Computed values

PBE+D3 gives monoclinic In3Ga4AlSb8 (#6) (remark: doubtful: it includes the strain energy of another functional's geometry) a formation energy of -0.1 eV/atom. PBE+U predicts that Ba5SrMn6O18 (P-6m2) has a computed gap between filled and empty bands at the mesh's k-points, which can be wider than the band gap (0 if under 0.1 eV) of 1.70 eV.